orthorhombic YbCoC₂ (Amm2)
functional: r2SCAN meta-GGA
absorption of a small sphere in water (400 to 700 nm): 17 μm²/μm³
absorption of a small sphere in water (700 to 1350 nm): 6.6 μm²/μm³

NbNi6Ga (P-6m2)
functional: r2SCAN meta-GGA
absorption of a small sphere in water (400 to 700 nm): 9.8 μm²/μm³
absorption of a small sphere in water (700 to 1350 nm): 3.1 μm²/μm³

tetragonal Ca₂Zn₄Ga₃Ge (P4̄m2)
functional: r2SCAN meta-GGA
absorption of a small sphere in water (400 to 700 nm): 14 μm²/μm³
absorption of a small sphere in water (700 to 1350 nm): 6.3 μm²/μm³

monoclinic Ca₃Rh₂H (C2/c)
functional: r2SCAN meta-GGA
absorption of a small sphere in water (400 to 700 nm): 16 μm²/μm³
absorption of a small sphere in water (700 to 1350 nm): 5.6 μm²/μm³

hexagonal Sr₂Ag₉Zn₆ (P6/mmm)
functional: r2SCAN meta-GGA
absorption of a small sphere in water (400 to 700 nm): 24 μm²/μm³
absorption of a small sphere in water (700 to 1350 nm): 3.9 μm²/μm³

monoclinic Ba₃Zn₂As₂P₂ (C2/m)
functional: r2SCAN+rVV10
absorption of a small sphere in water (400 to 700 nm): 6.6 μm²/μm³
absorption of a small sphere in water (700 to 1350 nm): 1.1 μm²/μm³

tetragonal La₂AgAu₃Ge₄ (P4̄m2)
functional: r2SCAN meta-GGA
absorption of a small sphere in water (400 to 700 nm): 15 μm²/μm³
absorption of a small sphere in water (700 to 1350 nm): 6.4 μm²/μm³

LaIn2Sn2 (Cmcm)
functional: r2SCAN meta-GGA
absorption of a small sphere in water (400 to 700 nm): 11 μm²/μm³
absorption of a small sphere in water (700 to 1350 nm): 2.7 μm²/μm³

cubic ScCoCuIn (F4̄3m)
functional: r2SCAN meta-GGA
absorption of a small sphere in water (400 to 700 nm): 18 μm²/μm³
absorption of a small sphere in water (700 to 1350 nm): 6.7 μm²/μm³

cubic YbAc₂Mg (Fm3̄m)
functional: r2SCAN meta-GGA
absorption of a small sphere in water (400 to 700 nm): 13 μm²/μm³
absorption of a small sphere in water (700 to 1350 nm): 5.6 μm²/μm³

HfZrMoAu (P4mm)
functional: r2SCAN meta-GGA
absorption of a small sphere in water (400 to 700 nm): 12 μm²/μm³
absorption of a small sphere in water (700 to 1350 nm): 6.0 μm²/μm³

monoclinic BaSn₆Bi₂ (C2/m)
functional: r2SCAN+rVV10
absorption of a small sphere in water (400 to 700 nm): 11 μm²/μm³
absorption of a small sphere in water (700 to 1350 nm): 3.1 μm²/μm³

Zr2PdZn2 (P4/mbm)
functional: r2SCAN meta-GGA
absorption of a small sphere in water (400 to 700 nm): 16 μm²/μm³
absorption of a small sphere in water (700 to 1350 nm): 5.7 μm²/μm³

tetragonal Ce₃Ir₂B₂N₃ (I4/mmm)
functional: r2SCAN meta-GGA
absorption of a small sphere in water (400 to 700 nm): 12 μm²/μm³
absorption of a small sphere in water (700 to 1350 nm): 7.5 μm²/μm³

orthorhombic Pd₂PtAg (Cmmm)
functional: r2SCAN meta-GGA
absorption of a small sphere in water (400 to 700 nm): 19 μm²/μm³
absorption of a small sphere in water (700 to 1350 nm): 3.2 μm²/μm³

tetragonal Zr₂Be₂Al (P4/mbm)
functional: r2SCAN meta-GGA
absorption of a small sphere in water (400 to 700 nm): 15 μm²/μm³
absorption of a small sphere in water (700 to 1350 nm): 4.4 μm²/μm³

tetragonal Sr₂Rh₅InB₂ (P4/mbm)
functional: r2SCAN meta-GGA
absorption of a small sphere in water (400 to 700 nm): 18 μm²/μm³
absorption of a small sphere in water (700 to 1350 nm): 8.0 μm²/μm³

monoclinic CaAu₂Bi₂ (P2₁/m)
functional: r2SCAN+rVV10
absorption of a small sphere in water (400 to 700 nm): 14 μm²/μm³
absorption of a small sphere in water (700 to 1350 nm): 4.1 μm²/μm³

Ni4IrPd (P4/mmm)
functional: r2SCAN meta-GGA
absorption of a small sphere in water (400 to 700 nm): 13 μm²/μm³
absorption of a small sphere in water (700 to 1350 nm): 2.6 μm²/μm³

NiRuGaAl (Pmmm)
functional: r2SCAN meta-GGA
absorption of a small sphere in water (400 to 700 nm): 18 μm²/μm³
absorption of a small sphere in water (700 to 1350 nm): 5.5 μm²/μm³

orthorhombic La₂IrZn₅ (Cmcm)
functional: r2SCAN meta-GGA
absorption of a small sphere in water (400 to 700 nm): 18 μm²/μm³
absorption of a small sphere in water (700 to 1350 nm): 4.0 μm²/μm³

hexagonal YAl₅ (P6₃22)
functional: r2SCAN meta-GGA
absorption of a small sphere in water (400 to 700 nm): 8.1 μm²/μm³
absorption of a small sphere in water (700 to 1350 nm): 2.2 μm²/μm³

trigonal La₃ScAl₈ (P3m1)
functional: r2SCAN meta-GGA
absorption of a small sphere in water (400 to 700 nm): 11 μm²/μm³
absorption of a small sphere in water (700 to 1350 nm): 4.1 μm²/μm³

tetragonal LaMnAuGe₂ (I4̄m2)
functional: r2SCAN meta-GGA
absorption of a small sphere in water (400 to 700 nm): 12 μm²/μm³
absorption of a small sphere in water (700 to 1350 nm): 5.8 μm²/μm³